{"compound": "K2TiBr4I2", "space_group": "C2/m", "system": "(001) surface, 12.5 Å film", "method": "DFT-PBEsol", "electron affinity χ [eV]": 4.70}